Computed values

* dissociation of SOF2 into SF2 and O in the gas phase: PBE0-D3(BJ)//ωB97X-D3(BJ) (remark: not checked against measurements) D_0 5.52 eV